Computed values

| compound | symmetry | theory | remark | formation energy referenced to the Fddd phases of VGa2 and VSi2 [meV atom⁻¹] |
|---|---|---|---|---|
| vanadium gallium silicide (V2GaSi3) | Fdd2 | r2SCAN | doubtful: the reference from which the result counts may be unsound | -31.51 |